1. ordered Hf0.75Zr0.25O2 [#115], (001) plane strained biaxially by -3%: mBJ average electron effective mass 2.01 m_e
2. Mg4SiGe3N8 [#1]: PBE average electron effective mass 0.28 m_e
3. TiMoN2F4 [#38]: PBE+D3(BJ) (remark: doubtful) average electron effective mass 0.64 m_e
4. InS, ultrathin sheet, uniaxially strained in-plane by +1.6%, normal to a shortest lattice vector: PBEsol average electron effective mass 0.23 m_e
5. YSc3InN5 [#8], (010) plane strained biaxially by +2%: PBEsol average electron effective mass 0.35 m_e
6. ScGe2SbTe5 [#156]: LDA average electron effective mass 0.29 m_e
7. α-TeO2 [P41212]: PBEsol average electron effective mass 0.88 m_e
8. K2SbNbO6 [#25]: r2SCAN average electron effective mass 0.27 m_e